Compound  Symmetry  Case  Theory  Volume per atom [Å³ per atom]
Co2 Ge1 Nb2 Si1  Pmc2_1  pressure: 8 GPa  DFT-PBEsol  12.9
InPb2  I4/mmm  -  DFT-r2SCAN  29.7